Simulation summary

Li2BaNpF8 (C2), Mössbauer signal from 237Np nuclei
functional: r²SCAN
isomer shift (IS) at the Np site relative to NpAl2: -6 mm/s

InHTe (C2/m)
functional: r²SCAN+rVV10
hydrostatic pressure coefficient of the energy gap: -381 meV/GPa
computed dE_g/d ln V: 2.05 eV
computed hydrostatic deformation potential of the lowest direct gap (dE/d ln V): -0.47 eV
B: 5.4 GPa

Rb6NiSi2O8 (P-1)
functional: r²SCAN+U
hole mass 15° off [1−1−1]: 50 m_0

PbTa3S6 (P6_3/mcm)
functional: r²SCAN
free-carrier plasma frequency: 2.28 eV
rms band velocity at the Fermi level: 4.08 ×10⁵ m/s
ρ·λ: 38.6 ×10⁻¹⁶ Ω m²
smallest principal plasma frequency: 0.60 eV
ωp,max: 2.76 eV
resistivity–mean free path product along the best axis: 26.4 ×10⁻¹⁶ Ω m²

SnH2I2 (C2/m)
functional: r²SCAN + spin-orbit coupling
energy separation of the spin-split valence bands: 0.00 meV
coefficient α of the SOC-induced valence-band spin splitting: 0.00 eV Å
spin splitting of the conduction band: 0.00 meV
conduction-band spin-splitting constant α: 0.00 eV Å

C18H16N4O2S (P1)
functional: r²SCAN+rVV10
electron effective mass mn* (density of states): 9.1 m_0
Nc at 300 K: 6.9e+20 cm^-3
ΔE to next CB: 0.79 eV
hole effective mass: 4.5 m_0
hole DOS mass mdh: 6.2 m_0
effective density of states at the valence band edge at 300 K: 3.9e+20 cm^-3

BaAg2SnTeSe3 (P1)
functional: r²SCAN+rVV10
elastic modulus c45: 1.4 GPa
elastic modulus c46: -4.7 GPa
elastic modulus c56: 2.4 GPa

PdSiSe3 (C2/m)
functional: r²SCAN+rVV10
bulk modulus: 26 GPa

Na3Ac2NpTe6 (C2/m)
functional: r²SCAN+rVV10
electron effective mass mn* (density of states): 1.2 m_0
Nc at 300 K: 3.4e+19 cm^-3
spacing of the two lowest conduction bands in the spin channel of the CBM: 0.17 eV
hole effective mass: 2.9 m_0
hole DOS mass mdh: 2.8 m_0
effective density of states at the valence band edge at 300 K: 1.2e+20 cm^-3

LiTl3Co2Cl8 (P-3m1)
functional: r²SCAN+U+rVV10
mean atoms-in-molecules (AIM) charge on Li: 0.92 e
mean atoms-in-molecules (AIM) charge on Tl: 0.79 e
mean atoms-in-molecules (AIM) charge on Co: 1.22 e
mean atoms-in-molecules (AIM) charge on Cl: -0.72 e

Sr2CdBr6 (P-3)
functional: r²SCAN+rVV10
Cd 4d electron count per atom (filled states): 10
band center ε_4d − E_VBM of occupied Cd states: -7.24 eV
Br 4p electron count per atom (filled states): 5.7
band center ε_4p − E_VBM of occupied Br states: -1.38 eV

FeIr5 (P4/mmm)
functional: r²SCAN
size of the spin moment per iron atom with spin-orbit interaction included: 3.01 μ_B

Rb2ErInBr6 (P2_1/c)
functional: r²SCAN+rVV10
Br 4p electron count per atom (filled states): 5.5
band center ε_4p − E_VBM of occupied Br states: -2.27 eV

GeI2 (R-3m)
functional: r²SCAN+rVV10
shear modulus G: 9.9 GPa
modulus of elasticity in tension: 25.0 GPa
Poisson coefficient: 0.27
crystallographic density Dx: 5.06 g/cc
B: 17.1 GPa
elastic anisotropy (universal index): 1.2

CoPt5P (P4/mmm)
functional: r²SCAN
bulk modulus: 236 GPa

Mg6InGa2 (Immm)
functional: r²SCAN
mean atoms-in-molecules (AIM) charge on Mg: 1.35 e
mean atoms-in-molecules (AIM) charge on In: -2.91 e
mean atoms-in-molecules (AIM) charge on Ga: -2.59 e

Ba4In2O7 (Cmcm)
functional: r²SCAN+rVV10 shifted to the HSE06 gap
na(589 nm): 2.01
real part of the refractive index for E ∥ b at 589 nm: 2.06
refractive index n in the crystallographic c direction at λ = 589 nm: 2.01

Y2RuRh (P4/mmm), Mössbauer signal from 99Ru nuclei
functional: r²SCAN
isomer shift (IS) at the Ru site relative to Ru metal: -0.22 mm/s
electric quadrupole interaction parameter eQV_zz for ruthenium: -0.16 mm/s
principal component of the electric field gradient at the ruthenium site: -2.04 ×10²¹ V/m²
ηQ(Ru): 0.00

HfVCAs (P-3m1)
functional: r²SCAN
ε2 at 0.5 eV excluding the intraband (Drude) term: 51
ε2 at 0.75 eV excluding the intraband (Drude) term: 54
ε2 at 1 eV excluding the intraband (Drude) term: 41
ε2 at 1.25 eV excluding the intraband (Drude) term: 32
ε2 at 1.5 eV excluding the intraband (Drude) term: 28
ε2 at 2 eV excluding the intraband (Drude) term: 19

Y3NiIn5 (P-62m)
functional: r²SCAN
PDOS(EF) of yttrium 4d orbitals per eV per atom of Y: 0.47
PDOS(EF) of nickel 3d orbitals per eV per atom of Ni: 0.19
PDOS(EF) of indium 5s orbitals per eV per atom of In: 0.019
PDOS(EF) of indium 5p orbitals per eV per atom of In: 0.15

RbAmCl6 (C2/m)
functional: r²SCAN+rVV10 shifted to the HSE06 gap
n(0): 2.12
high-frequency dielectric constant ε∞: 4.50
refractive index at 589 nm: 2.75
static electronic birefringence: 0.090
birefringence at a wavelength of 589 nm: 0.303
photon energy hν at the 1 per micron onset of direct absorption: 1.67 eV

Bi6ScNb3O18 (P1)
functional: r²SCAN
average volume per atom: 14 A^3/atom

TaCo4Al3 (I4/mmm)
functional: r²SCAN
shear modulus G: 119 GPa
modulus of elasticity in tension: 297 GPa
Poisson coefficient: 0.25
crystallographic density Dx: 8.47 g/cc
B: 198 GPa
elastic anisotropy (universal index): 0.18

NaH (Fm-3m)
functional: r²SCAN
mean atoms-in-molecules (AIM) charge on Na: 0.83 e
mean atoms-in-molecules (AIM) charge on H: -0.83 e

KGe2VCl8 (P-1)
functional: r²SCAN+U+rVV10
average volume per atom: 25 A^3/atom

La2YSn2 (P4/mbm)
functional: r²SCAN
magnetic moment per atom: 0.1 μB/atom

C12H12N2O7 (P2_12_12)
functional: HSE06
computed VBM–CBM gap: 3.9 eV

CaZn5Al2 (Immm)
functional: r²SCAN
density of electronic states at εF: 0.25 per eV per atom

CaY2P (R-3m)
functional: r²SCAN+rVV10
ΔHf: -0.9 eV/atom

Tl4HoTm3S8 (R-3m)
functional: r²SCAN+rVV10
ΔHf: -1.7 eV/atom

BaAcFeO4 (I4mm)
functional: HSE06
computed VBM–CBM gap: 3.7 eV

Tl6MoO12 (R-3)
functional: r²SCAN shifted to the HSE06 gap
RI at 589 nm (polarization ⊥ c): 2.91
refractive index n in the crystallographic c direction at λ = 589 nm: 2.82